Task: estimate the HSE06-D3(BJ) on r2SCAN+rVV10 geometries result for an isolated S atom on free-standing 1L h-BN with a hexagonal six-atom pore whose 6 rim atoms are each bonded to one H (remark: r2SCAN+rVV10 missed the one such barrier measured; bonds of the sheet break open; partly strain, at r2SCAN+rVV10's lattice constant).
Answer: E(TS) − E(sheet) − E(free atom) for passage through the sheet 1.07 eV and ETS for crossing the sheet vs an adatom on the pristine sheet 1.84 eV

Task: estimate the r2SCAN+rVV10 result for the reaction C2H5* → C2H5(g) (desorption of a radical) at a surface N atom on H/AlN(000-1), with the reaction site excluded from the H coverage (75% H coverage of the top-layer atoms, H bonded to a neighbouring N, lateral cell area 1.00 nm²).
Answer: initial-state length of the breaking N–C bond 1.50 angstrom

Q: What does HSE06 give for W at an interstitial site in ordered AlSb0.5As0.5 (space group P-4m2) (chemically ordered alloy) (remark: a lower state may be missing; spin-orbit coupling matters here, and is left out; less sure for a partly filled d or f shell; this method missed its lab check)?
A: The transition level ε(0/+1) measured from the VBM is 0.90 eV and the transition level ε(0/+1) measured down from the CBM is 0.45 eV.

Q: What does optB86b-vdW on r2SCAN geometries give for Cd migration by the interstitial mechanism in Ni2Si (space group Pnma) (axes b < a < c) (remark: not checked against measurements; the whole cell distorts, so it may depend on the cell's size)?
A: The migration barrier Em (∥ [010]) is 1.35 eV, the Em (3D) is 1.51 eV and the highest saddle-point energy along the Cd diffusion path relative to bulk Cd is 6.31 eV.

Q: What does PBEsol on HSE06 geometries give for Re substituting for Si in 4H-carborundum (space group P63mc) (4H polytype, charge 0, spin 1/2, on the hexagonal site of Si, about Cs symmetry, nucleus: Si with 4 C at 1.88 to 1.89 Å, 3.13 Å from the atom with the most spin) (remark: a mean over unlike nuclei or directions; the isotropic part lacks core polarization)?
A: The ²⁹Si isotropic hyperfine coupling constant is -54.2 MHz and the anisotropic part b of the silicon-29 hyperfine interaction (where A∥ = a + 2b) is -3.28 MHz.

Task: estimate the LAK on r2SCAN geometries result for an O atom (bonded to 2 In, 1 Ga and 1 Zn; 2.89 Å from the defect) at interstitial H (charge +1; as a hydroxyl; nearest metals In at 2.5 Å, In at 2.6 Å, Ga at 2.9 Å, In at 3.2 Å and In at 3.5 Å) in low-density amorphous structure of InGaZnO4 at 5.53 grams per cubic centimetre (remark: such values missed their lab check; a learned potential made the glass).
Answer: ¹⁷O quadrupole coupling C_Q (eQV_zz/h) 0.80 MHz

Q: What does HSE06 give for nitrogen on the oxygen site near the interface of a-HfO2 on a-In3GaZn2O8 (distance to interface 1 = 0.5 Å, in a-In3GaZn2O8, nearest neighbors 1 × Ga, 1 × Hf, 1 × Zn) (remark: one site in one model)?
A: The net spin polarization N↑ − N↓ in charge state +2 is 1 μB, the shortest bond distance from the N atom, to a neighbouring O, charge state +2 is 1.302 angstrom, the intrinsic atomic orbital (IAO) partial charge of N in charge state +2 is -0.49 e and the maximum Hirshfeld spin moment on a single atom (N), charge state +2 is 0.45 μB.

Task: estimate the r2SCAN+rVV10 result for the band of the antisymmetric Si-O stretch of O bonded to two Al and Si (mixed with the rock of CH3 bonded to Si; one mode per cell) at the reacting site after the step O-H* + O-SiMe2(NMe2)* → (O)2SiMe2* + HNMe2 (earlier: SiMe2(NMe2)2 binds at O-H and loses NMe2 as HNMe2) on hydroxylated α-Al2O3(0001), with 15.3 bridging OH per nm² (1.4 nm² cell) (remark: not checked against measurements; the product may have lower forms).
Answer: IR intensity per cell with the field normal to the surface 45 km/mol

Q: What does r2SCAN+rVV10 give for GaMe3 adsorbed on bare WC(0001), ending in W (coverage 1.14 per nm², intact) (remark: at best metastable, as a reacted form is lower in r2SCAN+rVV10)?
A: The Bader charge on the adsorbate (net, positive for electron loss) is -0.55 e and the Δφ upon adsorption is -0.82 eV.

Task: estimate the r2SCAN result for a defect pair of B substituting for Ga and a Ga-on-As antisite defect in zinc-blende gallium(III) arsenide (ground-state structure at each charge state q) (remark: the spin is unsure).
Answer: lowest eigenvalue of the elastic dipole tensor in charge state 0 (positive for lattice expansion) -13.4 eV, intermediate eigenvalue of the elastic dipole tensor in charge state 0 (positive for lattice expansion) -4.8 eV and largest eigenvalue of the defect force-dipole tensor at charge 0 (positive when the defect expands the lattice) -2.5 eV

Q: What does rev-vdW-DF2 give for AlH(CH3)2* → Al(CH3)2* + H* on Al/Ni-terminated NiAl(110) with 7.5 preadsorbed CH3 per nm² (simulation cell of 0.94 nm² in the surface plane) (remark: this method puts whole depositions too far uphill; the layer rearranges into a lower form than its reference; an adsorbed state may be short-lived; the layer rearranges into a higher form than its reference, and a lower one may exist; the layer has a lower arrangement that the search missed)?
A: The energy of reaction with all species adsorbed separately is -0.04 eV.

Task: estimate the ωB97M(2) with measured sublimation enthalpies result for the reaction Rh(hfac)(CO)2(g) + 5/2 H2(g) → Rh(s) + 2 CF3CHO(g) + 2 CO(g) + CH4(g) (hfac: hexafluoroacetylacetonate) (remark: the same calculation in ωB97M-V missed its lab check).
Answer: ΔH_298K for the reaction 0.40 eV

Q: What does r2SCAN ΔSCF give for an O atom (neighbours Zn at 1.87 Å (which has 3 O), Zn at 1.96 Å (4 O), Zn at 1.97 Å (5 O), In at 2.26 Å (5 O); 2.96 Å from the defect) at an O vacancy (charge +2; the missing O was bonded to 1 Ga and 2 Zn; nearest metals Zn at 2.4 Å, Zn at 2.5 Å, Ga at 3.0 Å, Zn at 3.1 Å and Ga at 3.3 Å) in amorphous In-Ga-Zn-O (In:Ga:Zn = 1:1:2) (remark: not checked against measurements; a learned potential made the glass; without the cell's charged background, about 0.2 eV higher per unit of positive charge)?
A: The O 1s binding energy relative to the average for oxygen in the defect-free film is 0.51 eV.

Task: estimate the HSE06 result for Ir substituting for Ti in rutile titania (space group P42/mnm) (charge 0, spin 1/2, about C2h symmetry, nucleus: O with 2 Ti at 1.95 to 1.97 Å and 1 Ir at 1.98 Å, 1.98 Å from the atom with the most spin, mean of 2 alike).
Answer: Fermi contact hyperfine coupling a_iso of ¹⁷O -4.92 MHz, anisotropic ¹⁷O hyperfine coupling constant b (A∥ = a + 2b) -10.8 MHz, oxygen-17 quadrupole coupling constant (QCC) -4.75 MHz, electric field gradient asymmetry parameter 0.32, local spin population from Voronoi analysis 0.062 electrons and s-orbital spin population in the atom's PAW sphere 0.001 electrons

Q: What does ωB97M-V/C-PCM//B3LYP-D4 give for Si–H oxidation in Si(SiH3)3–H (Si model cluster) by HO2⁻(aq) (etchant conc. 1 M, single-step oxidation, 6 added explicit H₂O) (remark: this method missed its lab check; probably too high, as this functional overestimates saddles with a long O-O bond)?
A: The free energy of activation (ΔG‡) measured from the separate reactants for rupture of the Si-H and O-O bonds to give new Si-O and H-O bonds at 25 °C is 97.1 kJ mol⁻¹.

Task: estimate the r2SCAN+rVV10 result for an isolated CO molecule on defect-free, free-standing hexagonal bilayer SiO2 (trapped in its well within the hole).
Answer: hole widening, mean in-plane move of the nearest O atoms away from the penetrating species 0.01 angstrom and hole widening, mean in-plane move of the nearest Si atoms away from the penetrating species 0.01 angstrom